Computed values

Formula	Symmetry	Case	Method	Remark	Ea of Mo net-transport diffusivity (not tracer) at 300 °C, ∥ c [eV]	lg D of Mo parallel to c at 100 °C, mass-transport diffusivity rather than tracer diffusivity, D in cm² s⁻¹	lg D of Mo parallel to c at 300 °C, mass-transport diffusivity rather than tracer diffusivity, D in cm² s⁻¹	lg D of Mo parallel to c at 400 °C, mass-transport diffusivity rather than tracer diffusivity, D in cm² s⁻¹
MoAl5	R-3c	stoichiometric composition	RPBE + transition-state theory with r2SCAN vibrations	the same calculation in r2SCAN missed its lab check on diffusion in compounds; a lower path may exist	4.99	-65.5	-42.0	-35.5